Computed values

## zirconium oxide sulfide (P3m1)
HSE06@PBE results
theoretical band gap Eg: 2.88 eV

## Sn₂Ni₂ZrHf (R3m)
GW (G0W0 from PBE) results
theoretical band gap Eg: 0.88 eV

## CsW2N6 (Fd-3m), at 2.5 GPa
PBE results
theoretical band gap Eg: 0.00 eV

## Y₂Lu₄O₉ (R3)
r²SCAN results
theoretical band gap Eg: 4.78 eV

## AlB₅N₆ (P31m)
HSE06@PBE results
theoretical band gap Eg: 6.53 eV

## PtZrSi₂ (Pmn2₁), (010) biaxial strain, ε = +1.2%
PBE results
theoretical band gap Eg: 0.00 eV

## InKCs₂I₆ (Fm3̄m)
r²SCAN results
theoretical band gap Eg: 1.72 eV

## GdNiSb (F-43m)
r²SCAN results
theoretical band gap Eg: 0.27 eV

## ordered Sn₀.₇₅Ge₀.₂₅O₂ (P2)
PBE results
theoretical band gap Eg: 1.33 eV

## Al₄N₃P (P6̄m2)
vdW-DF results
theoretical band gap Eg: 1.14 eV

## ordered Hf₀.₅Zr₀.₅O₂ (P4̄m2), (001) biaxial strain, ε = +0.5%
HSE06@PBE results
theoretical band gap Eg: 6.22 eV

## V₂CaAs₂ (P3̄m1), (0001) biaxial strain, ε = +0.75%
rSCAN results
theoretical band gap Eg: 0.00 eV